Calculated properties

| compound | space group | system | theory | remark | Hf-177 isotropic HFCC [MHz] | ¹⁷⁷Hf anisotropic hyperfine parameter b (A∥ = a + 2b) [MHz] |
|---|---|---|---|---|---|---|
| monoclinic HfO2 | P21/c | Rh_i defect, charge +2, spin 1/2, about Ci symmetry, nucleus: Hf with 7 O at 2.04 to 2.24 Å, 7.03 Å from the atom with the most spin, mean of 2 alike | PBEsol on HSE06 geometries | hardly checked against measurements for such a metal; the isotropic part lacks core polarization | 3.36 | 0.25 |